[r2SCAN on r2SCAN+rVV10 geometries] adsorbate-free Rh (111) facet, S atom (bonded to 4 F, and to 2 Rh of the surface) of intact adsorbed SF4, θ = 1.01 nm⁻²: Bader charge on S in the ground state = 1.94 e, q_Bader(S) with the core hole (hole charge included) = 1.34 e, adsorbate Bader electron gain in the core-hole state (overstates charge transfer) = 1.02
[r2SCAN on r2SCAN+rVV10 geometries] non-crystalline HfO2 carrying 6.7 OH per nm² of surface, S atom (bonded to H and C, and to Hf of the surface) of intact adsorbed HexSH, θ = 0.84 nm⁻² (remark: one small patch, and a learned potential made the glass): Bader charge on S in the ground state = -0.07 e, q_Bader(S) with the core hole (hole charge included) = -0.12 e, adsorbate Bader electron gain in the core-hole state (overstates charge transfer) = 0.18
[r2SCAN on r2SCAN+rVV10 geometries] adsorbate-free Si(100) with buckled Si-Si dimers in a p(2×2) arrangement, S atom (bonded to 2 O) of intact adsorbed SO2, θ = 0.85 nm⁻²: Bader charge on S in the ground state = 1.09 e
[DFT-r2SCAN] iridium (space group Fm-3m, #225), S_Ir at the ISF on the (111) plane: Bader charge of S at the site nearest the fault plane = -0.19 e, distance between sulfur and its closest atom, for S on the site nearest the fault plane = 2.344 Å, Bader charge on S in the bulk-like region far from the fault = -0.19 e, d_NN(S) far from the fault = 2.343 Å, relaxation volume far from the fault = 2.4 Å^3